Sc6Pd5In (C2/m), neutral Pd vacancy (site 3 of 3), 24-atom cell by DFT-r2SCAN → avg. 1NN radial relaxation around the defect (+ outward, − inward) 0.003 Å, largest host-atom relaxation distance 0.097 Å
W6IrCo (Pm-3, No. 200), neutral Co-on-Ir antisite defect (Co_Ir), supercell of 32 atoms by DFT-r2SCAN → avg. 1NN radial relaxation around the defect (+ outward, − inward) -0.037 Å, largest host-atom relaxation distance 0.039 Å
YSc5InN7 (Cm, No. 8), neutral N vacancy (V_N) (site 6 of 7), supercell of 28 atoms by DFT-r2SCAN → avg. 1NN radial relaxation around the defect (+ outward, − inward) 0.045 Å, largest host-atom relaxation distance 0.132 Å
Fe4CoAl5 (P4/mmm, No. 123), neutral Al vacancy (V_Al) (site 2 of 3), supercell of 40 atoms by DFT-r2SCAN → avg. 1NN radial relaxation around the defect (+ outward, − inward) -0.142 Å, largest host-atom relaxation distance 0.264 Å
RbK2H2F (I4/mmm, No. 139), neutral F vacancy (V_F), supercell of 30 atoms by DFT-r2SCAN → avg. 1NN radial relaxation around the defect (+ outward, − inward) 0.137 Å, largest host-atom relaxation distance 0.220 Å
Ga3Al3P5As (P2), neutral P-on-Al antisite (next to 1 As and 3 P), 24-atom cell by DFT-r2SCAN → avg. 1NN radial relaxation around the defect (+ outward, − inward) 0.024 Å, largest host-atom relaxation distance 0.084 Å
YRu6P4 (P-6m2, No. 187), neutral Ru-on-P antisite defect (Ru_P) (9-fold site), supercell of 33 atoms by DFT-r2SCAN → avg. 1NN radial relaxation around the defect (+ outward, − inward) 0.008 Å, largest host-atom relaxation distance 0.049 Å
MgCu9Sn2 (C2/m, No. 12), neutral Cu-on-Sn antisite defect (Cu_Sn), supercell of 36 atoms by DFT-r2SCAN → avg. 1NN radial relaxation around the defect (+ outward, − inward) -0.078 Å, largest host-atom relaxation distance 0.326 Å
GaAl3As2P2 (Pm, No. 6), neutral P-on-Al antisite defect (P_Al) (site 3 of 3), supercell of 32 atoms by DFT-r2SCAN → avg. 1NN radial relaxation around the defect (+ outward, − inward) 0.060 Å, largest host-atom relaxation distance 0.117 Å
Rh2NiGa3 (P4/mmm, No. 123), neutral Ni vacancy (V_Ni), supercell of 24 atoms by DFT-r2SCAN → avg. 1NN radial relaxation around the defect (+ outward, − inward) -0.059 Å, largest host-atom relaxation distance 0.066 Å
ScHfPt (Pnma), neutral Sc-on-Pt antisite, 24-atom cell by DFT-r2SCAN → avg. 1NN radial relaxation around the defect (+ outward, − inward) 0.076 Å, largest host-atom relaxation distance 0.265 Å
Ag2Cu (P4/mmm, No. 123), neutral Ag-on-Cu antisite defect (Ag_Cu), supercell of 24 atoms by DFT-r2SCAN → avg. 1NN radial relaxation around the defect (+ outward, − inward) 0.044 Å, largest host-atom relaxation distance 0.073 Å